{"compound": "rhombohedral LiSbF6", "space_group": "R-3", "method": "the RPA on the volume (on PBEsol's orbitals)", "volume in the random-phase approximation [Å³ per atom]": 12.74}
{"compound": "orthorhombic LiGe2N3", "space_group": "Cmc21", "method": "the RPA on the volume (on PBEsol's orbitals)", "volume in the random-phase approximation [Å³ per atom]": 11.07}